{"compound": "Sn2GeN4", "space_group": "Imma", "method": "PBEsol", "remark": "doubtful: two programs disagree under PBEsol", "energy of mixing from Ge3N4 and Sn3N4 in the Fd-3m structure [meV/atom]": 47.90}